When Ga3P2As (space group I-4m2) is calculated with GGA-PBEsol, the ΔEf is -0.37 eV atom⁻¹.
We ran r²SCAN on a neutral W vacancy in WMoC (space group I-4m2) (30-site supercell) and found that its average displacement of first-nearest-neighbor atoms away from the defect site is -0.037 Å and its maximum host-atom displacement is 0.153 Å.
We ran r²SCAN on B12P6As3Bi2Sb (space group Pm) and found that its ΔEf is 0.00 eV atom⁻¹.
When the (100) surface of YbBiSb (space group Amm2) (t_film = 11.4 Å) is calculated with GGA-PBE, the mean nearest-neighbor separation is 3.146 Å, the slab thickness between the outermost nuclei is 9.109 Å and the smallest interatomic separation is 2.975 Å.